r²SCAN gives P-for-Al substitution at the Σ9 (221)[1-10] STGB of CsCl-type NiAl (one Al atom replaced by solute per 0.74 nm² of GB, 0.2 Å from the boundary plane) (remark: not checked against measurements) a bulk-to-segregation-site energy difference for the solute, substitutional in bulk NiAl as reference (negative = exothermic segregation) of -1.03 eV.